formula, space group, case, method, WF [eV]
(11-20) Cu7Pd2 surface, P-31m, 4.5 Å thick film, PBEsol, 4.82